Computed values

Task: estimate the rev-vdW-DF2 result for SiGe5C2 (space group P3m1).
Answer: atomic volume 18.5 Å³/atom

Q: What does r2SCAN+rVV10 give for SnSi2N4 (space group Imma)?
A: The effective mass of electrons is 0.37 mₑ.

Task: estimate the MACE-MPA-0 (machine-learned potential) result for Zn2SiGeSb4 (space group Pc) (remark: without LO-TO splitting).
Answer: highest phonon wavenumber at q = 0 (without LO–TO splitting) 312 cm⁻¹

Task: estimate the PBE+D3(BJ) result for monoclinic SnZrTe4 (space group P2/m) (uniaxial [001] strain of +3%).
Answer: largest Te–ligand distance in the first coordination shell 3.075 Å and mean strain normal to the load axis -0.991 %

Q: What does AM05 give for cubic perovskite BaMoO3 (space group Pm-3m)?
A: The atomic volume is 12.9 Å³/atom.

Q: What does LDA give for tetragonal VCaPbO4 (space group I4mm)?
A: The ΔH_f is -2.53 eV per atom.

Q: What does PBE give for monoclinic Al2InN3 (space group Cm)?
A: The lattice parameter a is 12.06 Å, the b-axis length is 3.254 Å, the c is 7.745 Å, the crystallographic density D_x is 4.759 g cm⁻³, the average nearest-neighbor distance is 1.944 Å and the conventional unit cell angle β is 104.5 degrees.

Q: What does SevenNet-0 (machine-learned potential) give for rhombohedral Zn2Li2NP (space group R3m)?
A: The softest optical mode frequency at q = 0 (negative if unstable) is 104.9 cm⁻¹.